DFT results

[PBE] orthorhombic Y2Sc4InGaN8 in #42 (remark: doubtful: it includes the strain energy of another functional's geometry): excess enthalpy over a mechanical mixture of Pmm2 YSc2InN4 and Pmm2 YSc2GaN4 = -3.099 meV/atom